We ran GFN1-xTB (tight binding) on TiNbSe4 (P2/m) (+2% biaxial strain in the (001) plane, other dimensions held) (remark: doubtful: it relaxed to a cell whose proportions differ from the given one's by over 8%) and found that its DOS within ~0.2 eV of E_F is 1.445 states/eV per atom, its strain energy is 4.467 meV atom⁻¹ and its mean biaxial stress (tension positive) is 1.730 GPa.
We ran LDA on W4Cu3 (P6/mmm, hexagonal) and found that its DOS within ~0.2 eV of E_F is 0.831 states/eV per atom.
When Ir3Ru (Pm-3m) is calculated with HSE06, the DOS within ~0.2 eV of E_F is 0.618 states/eV per atom.
When SbN (C2/m, monoclinic) is calculated with optB88-vdW (remark: doubtful: it relaxed to a cell whose proportions differ from the given one's by over 8%), the V/N is 29.3 Å³/atom.
When LuAlO3 (P21/m, monoclinic) is calculated with optB88-vdW, the ΔE_f is -3.66 eV/atom.
We ran LDA on C14 Be2W (P63/mmc) and found that its V/N is 10.1 Å³/atom.
We ran MACE-MPA-0 (machine-learned potential) on Hf4AlSiC2 (P-6m2, hexagonal) and found that its ΔE_f is -0.78 eV/atom.
We ran r2SCAN+D3(BJ) on Ba2TiTaO6 (P4/mmm, tetragonal) (on the lattice of Ba2ZrTaO6) and found that its DOS within ~0.2 eV of E_F is 0.280 states/eV per atom.